Crystal  Space group  Theory  Density of states within about 0.4 eV of the Fermi level [states/eV per atom]
Li5Tl2  R-3m  DFT-r2SCAN  0.334